Within DFT-PBEsol, monoclinic AlBN2 (Cm) is found to have an average distance from Al to its 4 nearest neighbors of 1.838 angstrom and an average distance from B to its 4 nearest neighbors of 1.651 angstrom.